{"formula": "TiNbCAs", "sg": "P4/mmm", "xc": "r²SCAN+D3(BJ)", "single-crystal elastic constant C13 [GPa]": 70.59, "single-crystal elastic constant C33 [GPa]": 421.1, "single-crystal elastic constant C44 [GPa]": 75.79, "Poisson's ratio νH in the Hill approximation": 0.254, "speed of sound (longitudinal, polycrystalline) [km/s]": 7.178, "S-wave velocity of the polycrystalline material [km/s]": 4.125}